## TaNb$_9$(101) in #123, thickness t = 6.4 Å
AM05 results
N(E) within ~0.2 eV of E$_F$: 1.248 states/eV per atom

## PtAg3Zn4 in P4/mmm, (110) surface, 4.1 Å film
HSE06 results
remark: doubtful
N(E) within ~0.2 eV of E$_F$: 0.322 states/eV per atom

## Be$_6$NiZn(11$\bar{2}$0) in #166, thickness t = 9.2 Å
HSE06 results
electron work function: 5.1 eV

## Ni$_5$Ge(010) in #65, thickness t = 5.2 Å
PBEsol results
nearest-neighbor distance averaged over all atoms: 2.418 Å
extent of the slab's atomic coordinates along the surface normal: 3.336 Å
minimum distance between any two atoms: 2.416 Å

## Mg$_2$HgZnTe$_4$ in #6, tellurium-site bismuth (next to 1 Hg, 1 Mg and 2 Zn), substituted fraction x = 1/16
HSE06 results
substitutional energy: 2.1 eV

## HfWSi$_2$C$_4$ in #156, carbon-site nitrogen (next to 4 Si), substituted fraction x = 1/16
HSE06 results
N(E) within ~0.4 eV of E$_F$: 0.295 states/eV per atom

## Al$_4$Ti$_2$C$_5$ in #166, neutral missing titanium atom, 33 atoms/cell
r2SCAN results
average outward displacement of the defect's nearest neighbors: 0.114 Å
max. displacement of host atoms: 0.148 Å

## Ga$_7$AlN$_6$P$_2$ in #156, phosphorus-site tin (next to 1 Al and 3 Ga), substituted fraction x = 1/8
HSE06 results
N(E) within ~0.4 eV of E$_F$: 0.053 states/eV per atom

## In2GaP2As in Cm, (010) surface, 4.1 Å film
HSE06 results
calculated E$_g$^dir: 2.481 eV

## BaSrMgAs$_2$(100) in #36, thickness t = 9.0 Å
PBEsol results
E$_{vac}$ − E$_{CBM}$: 2.9 eV

## Pd$_5$Cu$_4$(101) in #139, thickness t = 13.4 Å
PBEsol results
N(E) within ~0.2 eV of E$_F$: 0.921 states/eV per atom

## V$_2$Fe$_5$Pt in #21
r2SCAN results
remark: doubtful: it includes the strain energy of another functional's geometry
heat of formation: -0.1 eV atom⁻¹

## Hf$_2$VTe$_6$ in #12
PBEsol results
total magnetic moment per atom: 0.2 Bohr magnetons per atom

## MgScPtAu(110) in #216, thickness t = 9.2 Å
PBEsol results
calculated E$_{gap}$: 0.0 eV

## LaYBi(100) in #129, thickness t = 4.6 Å
PBEsol results
surface energy σ: 1.0 J/m2

## KGeH$_3$ (germylpotassium) in #11, germanium-site indium, substituted fraction x = 1/6
r2SCAN+rVV10 results
remark: doubtful: it includes the strain energy of another functional's geometry
substitutional energy: 1.2 eV

## Cu$_2$NiAsS$_4$ in #121, copper-site silver, substituted fraction x = 1/8
SG4 results
N(E) within ~0.4 eV of E$_F$: 0.572 states/eV per atom

## Sr$_2$GaSbP in #11
r2SCAN results
cell length a: 7.393 Å
unit-cell edge length b: 4.444 Å
lattice parameter c: 9.712 Å
ρ$_{calc}$: 4.341 g cm⁻³
nearest-neighbor distance averaged over all atoms: 2.633 Å
conventional unit cell angle β: 107.5 deg

## HfCrSi in Pnma, (001) surface, 11.7 Å film
HSE06 results
electron work function: 4.2 eV

## MgCu2SiS4 in Pmn21, Pd substituting for Si, 1 in 4
HSE06 results
cell length a: 7.577 Å
unit-cell edge length b: 6.408 Å
lattice parameter c: 6.251 Å
average distance from the impurity site to the 4 nearest atoms: 2.310 Å
ΔV/V (per-atom volumes): -0.059 %

## rhombohedral BiAlO$_3$, aluminum-site gallium, substituted fraction x = 1/8
r2SCAN+D3(BJ)-ATM+SOC results
calculated largest gap near E$_F$: 3.078 eV
calculated HOMO-LUMO gap: 3.078 eV

## MnRuCoGa(110) in #216, thickness t = 8.2 Å
PBEsol results
electron work function: 4.7 eV

## cubic scandium sesquioxide, scandium-site calcium (site 1 of 2), substituted fraction x = 1/16
r2SCAN results
cell length a: 9.885 Å
average distance from the impurity site to the 6 nearest atoms: 2.297 Å
ΔV/V (per-atom volumes): 1.522 %

## ZrTiTe4 in P2/m, Sn substituting for Ti, 1 in 4
LDA results
remark: doubtful: it includes the strain energy of another functional's geometry
substitutional energy: 2.3 eV